{"formula": "orthorhombic ordered TlBr0.5Cl0.5", "sg": "#38", "xc": "r2SCAN+rVV10", "calculated density [g/cm³]": 6.99, "formation energy ΔEcp relative to the most competing phases [meV per atom]": 20, "cohesive energy [eV per atom]": 2.94}
{"formula": "orthorhombic MoAl6", "sg": "#63", "xc": "r²SCAN", "calculated density [g/cm³]": 3.68, "formation energy ΔEcp relative to the most competing phases [meV per atom]": 120, "cohesive energy [eV per atom]": 3.99, "DOS at the Fermi level [per eV per atom]": 0.37}
{"formula": "hexagonal lanthanum oxysulfide", "xc": "r²SCAN", "calculated density [g/cm³]": 5.72, "formation energy ΔEcp relative to the most competing phases [meV per atom]": -121, "cohesive energy [eV per atom]": 6.76, "observed": "density 5.77 g/cm³"}
{"formula": "orthorhombic Sc2Hf2Ru7As6", "sg": "#69", "xc": "r²SCAN", "calculated density [g/cm³]": 10.01, "cohesive energy [eV per atom]": 5.62, "DOS at the Fermi level [per eV per atom]": 0.624}
{"formula": "monoclinic bismuth sulfide", "sg": "#11", "xc": "r²SCAN", "calculated density [g/cm³]": 6.39, "formation energy ΔEcp relative to the most competing phases [meV per atom]": 44, "cohesive energy [eV per atom]": 3.07, "observed": "Bi2S3 (Pnma): cohesive energy 2.89 eV per atom (heats of formation); Bi2S3 (bismuthinite, Pnma): density 6.78 g/cm³"}
{"formula": "Na2PtGe", "sg": "P63/mmc", "xc": "r2SCAN+rVV10", "calculated density [g/cm³]": 6.55, "formation energy ΔEcp relative to the most competing phases [meV per atom]": 47, "cohesive energy [eV per atom]": 3.46, "DOS at the Fermi level [per eV per atom]": 0.53}
{"formula": "Na2NiSe2", "sg": "Cmc21", "xc": "r²SCAN", "calculated density [g/cm³]": 4.11, "formation energy ΔEcp relative to the most competing phases [meV per atom]": 14, "cohesive energy [eV per atom]": 3.25}
{"formula": "In2CrBr4", "sg": "Cmce", "xc": "r2SCAN+rVV10", "calculated density [g/cm³]": 4.60, "formation energy ΔEcp relative to the most competing phases [meV per atom]": 47, "cohesive energy [eV per atom]": 2.94}